- InGaZnO4 in the amorphous state, O atom (bonded to 3 In and 1 Zn; to 2 In and 2 Zn without the defect; 2.27 Å from the defect) at an O vacancy (charge 0; the missing O was bonded to 2 In and 2 Zn; nearest metals In at 1.4 Å, Zn at 1.8 Å, In at 2.4 Å, Zn at 2.8 Å and In at 3.8 Å): r²SCAN (remark: such values missed their lab check; a learned potential made the glass) NQCC C_Q for ¹⁷O -3.66 MHz, asymmetry η_Q of the quadrupole coupling tensor 0.77